First-principles data

PBE predicts that cubic intermetallic Rh2ZrGa in Fm-3m has a magnetic moment of 0.00 μB per atom.
r²SCAN gives monoclinic intermetallic LiGd2BeAl2 in C2/m a density of 5.43 g/cm³, an energy above competing phases of 133 meV/atom, a cohesive energy of 3.65 eV/atom and a states at Fermi level of 0.39 per eV per atom.
r²SCAN predicts that tetragonal ordered Hf0.5Ti0.5N in P4/nmm has a volume of 10.7 Å³ per atom.
r²SCAN gives triclinic potassium pyrocarbonate in P1 a volume of 15.8 Å³ per atom.